Calculated properties

The Cl_Te–Na_Cd center in zincblende cadmium(II) telluride (#216) (charge 0, atom: Cl with 1 Na at 2.69 Å and 3 Cd at 2.86 to 2.88 Å, part of the defect) was studied in DFT-r2SCAN, where its ground-state partial charge on chlorine from Bader analysis equals -0.74 e.